DFT results

crystal, case, method, remark, binding energy offset of the gallium 2p3/2 photoemission peak from the substrate's own peak [eV], "Ga 2p3/2 CLS in the initial-state approximation, relative to the substrate peak [eV]", relaxation contribution to the Ga 2p3/2 chemical shift with respect to the substrate peak [eV]
"bare, unpassivated amorphous InGaZnO4", "surface Ga atom (bonded to 3 O, and to F of the adsorbate; 1.2 Å below the adsorbate-free surface's top heavy atom) beside intact adsorbed WF6, surface concentration Γ = 0.86 nm⁻²", r2SCAN ΔSCF on r2SCAN+rVV10 geometries, "its lab check passed, but had no case like this; one small patch, and a learned potential made the glass; partly dissociated, with a bond stretched by over 18%; a bond of the surface opens", 1.10, 0.53, 0.57